Crystal, Space group, Theory, Formation energy [eV per atom]
NiYB4, I4/mmm, r²SCAN+rVV10, -0.65